{"formula": "monoclinic MgCd3Sn2O8", "sg": "Pm", "xc": "DFT (PBEsol)", "transverse speed of sound in a polycrystal [km/s]": 2.665, "elastic Debye temperature [K]": 387.6}